Computed values

Task: estimate the Ziman's formula (on r2SCAN's electron-phonon coupling, with PBEsol's spin-orbit correction) result for ZrHf$_{2}$B$_{4}$N in R$\bar{3}$m (spin-orbit: if heavy).
Answer: rise of the phonon-limited resistivity with temperature at 300 K in r2SCAN, with any correction for spin-orbit coupling 0.468 % per K

Q: What does Ziman's formula (on r2SCAN's electron-phonon coupling, with PBEsol's spin-orbit correction) give for Al$_{6}$YLu in P4/mmm (spin-orbit: if heavy)?
A: The rise of the phonon-limited resistivity with temperature at 300 K in r2SCAN, with any correction for spin-orbit coupling is 0.388 % per K.

Task: estimate the Ziman's formula (on r2SCAN's electron-phonon coupling, with PBEsol's spin-orbit correction) result for Pd$_{5}$Mg$_{5}$Sb in P3m1 (spin-orbit: if heavy).
Answer: rise of the phonon-limited resistivity with temperature at 300 K in r2SCAN, with any correction for spin-orbit coupling 0.358 % per K

Q: What does Ziman's formula (on r2SCAN's electron-phonon coupling, with PBEsol's spin-orbit correction) give for Ir$_{2}$PtNaO$_{6}$ in Cmmm (spin-orbit: if heavy)?
A: The rise of the phonon-limited resistivity with temperature at 300 K in r2SCAN, with any correction for spin-orbit coupling is 0.475 % per K.